First-principles data

Compound & Space group & System & Theory & Calculated VBM–CBM gap [eV] \\
\hline
trigonal Ti$_{3}$Ni$_{2}$ & P-3m1, trigonal & fixed Al$_{3}$Ni$_{2}$ cell & DFT-r2SCAN & 0.00 \\
rhombohedral InAlO$_{3}$ & R3m, rhombohedral & -1.5% biaxial (0001) strain at constant perpendicular cell length & HSE06@PBE & 4.18 \\